{"compound": "monoclinic Bi4Nb3Ta", "space_group": "C2", "method": "DFT (PBEsol)", "ΔHf [eV/atom]": 0.38}
{"compound": "Sc2AlGa3N6", "space_group": "C2/m", "method": "DFT (PBE)", "remark": "doubtful: it includes the strain energy of another functional's geometry", "ΔHf [eV/atom]": -0.77}
{"compound": "monoclinic Ga8S3Se5", "space_group": "Cm", "system": "isolated sheet, 1L", "method": "revPBE+D3", "remark": "doubtful: it includes the strain energy of another functional's geometry", "ΔHf [eV/atom]": -0.62}
{"compound": "Cs4Ag3AuO4", "space_group": "Fmm2", "method": "SevenNet-l3i5 (machine-learned potential)", "ΔHf [eV/atom]": -0.80}
{"compound": "trigonal Au5CuSn6", "space_group": "P-3m1", "method": "MACE-MPA-0 (machine-learned potential)", "ΔHf [eV/atom]": -0.16}
{"compound": "2H-S2W", "experiment": "formation enthalpy = -259.4 kJ/mol (hexagonal, 298 K)", "method": "r²SCAN+rVV10", "remark": "doubtful: it includes the strain energy of another functional's geometry", "ΔHf [eV/atom]": -0.98}
{"compound": "In5AsSb4", "space_group": "R3m", "method": "DFT (PBE)", "ΔHf [eV/atom]": -0.13}
{"compound": "triclinic AsBr4P3Pd4", "space_group": "P1", "method": "DFT (PBE)", "ΔHf [eV/atom]": -0.19}
{"compound": "orthorhombic HfN5NbTiZr2", "space_group": "Imm2", "method": "DFT-LDA", "remark": "doubtful: it includes the strain energy of another functional's geometry", "ΔHf [eV/atom]": -1.99}
{"compound": "cubic Cd3Nb", "space_group": "Pm-3m", "method": "PET-OMat-S (machine-learned potential)", "ΔHf [eV/atom]": 0.13}
{"compound": "HfZrSe2Te2", "space_group": "Pm", "system": "sheet, 1 layer", "method": "DFT (PBEsol)", "remark": "doubtful: it includes the strain energy of another functional's geometry", "ΔHf [eV/atom]": -1.05}
{"compound": "HfTi5N6", "space_group": "C2/m", "method": "DFT-LDA", "ΔHf [eV/atom]": -2.18}